* YHfN2 (R-3m), neutral N vacancy: r2SCAN with the RPA's correction RPA-corrected vacancy formation energy of the most electronegative element 4.25 eV
* double perovskite OsSr<sub>2</sub>LiO<sub>6</sub>: DFT (r2SCAN) (remark: the magnetic order is undecided) highest magnetic moment on any atom 0.45 μ_B, μ<sub>0M</sub> 0.10 T, energy gain of the FM state over the most stable alternative spin configuration 15 meV per magnetic atom